{"compound": "Ru3Sb", "space_group": "P63/mmc", "method": "WC", "remark": "doubtful: it includes the strain energy of another functional's geometry", "heat of formation [eV per atom]": 0.25}
{"compound": "AlIn2Ir3", "space_group": "P4/mmm", "system": "+2.4% biaxial strain in the (001) plane", "method": "PET-OMat-S (machine-learned potential)", "strain energy E_s [meV atom⁻¹]": 11.04, "average in-plane stress (tensile positive) [GPa]": 4.510}